With r²SCAN, we obtain for monoclinic Sc2Ir3Al9 (space group No. 15) (elements: metals) an energy of the cheapest swap of two unlike atoms of 2.26 eV.